Simulation summary

At the rev-vdW-DF2 level, Au3RhTa4 (space group I4/mmm) (remark: doubtful: it includes the strain energy of another functional's geometry) shows a ΔH_mix relative to TaRh (P4/mmm) and TaAu (P4/mmm) of -6.054 meV atom⁻¹.